First-principles data

FrPbSb (C2/m) by DFT-PBEsol -> density of states within about 0.4 eV of the Fermi level 0.221 states/eV per atom
VW4O12 (I4/mmm), neutral antisite vanadium on the tungsten sublattice, 34-atom supercell by DFT-PBEsol -> density of states within about 0.4 eV of the Fermi level 0.294 states/eV per atom, spin polarisation near the Fermi level 29.06 %, net spin moment of the cell 5.2 μB, largest spin moment on one atom 1.779 μB
CaLaBi6 (P4/mmm), Va_{Bi}× defect (next to 8 Bi and 4 La), 32-atom supercell by r2SCAN+D3(BJ) -> density of states within about 0.4 eV of the Fermi level 0.552 states/eV per atom
LaYSbTe (R3m), Bi_{Sb} defect, on 1 of 7 sublattice sites by DFT (LDA) -> density of states within about 0.4 eV of the Fermi level 0.424 states/eV per atom
Nb3VMo2Al2 (C2) by BEEF-vdW -> density of states within about 0.4 eV of the Fermi level 1.146 states/eV per atom, energy of mixing from V2MoAl and Nb2MoAl in the Ama2 structure 13.64 meV/atom
MgIrO4 (P21/c), Mg_{Ir}× defect, 24-atom supercell by DFT-PBEsol -> density of states within about 0.4 eV of the Fermi level 0.639 states/eV per atom
CoNi7Ge4 (Pm), Ag substituting for Ni (site 2 of 7), 1 in 14 by AM05 -> density of states within about 0.4 eV of the Fermi level 0.514 states/eV per atom
ordered HfTaS2.5Se1.5 (P3m1), S_{Se}× defect (site 2 of 3), 36-atom supercell by GAM -> density of states within about 0.4 eV of the Fermi level 0.343 states/eV per atom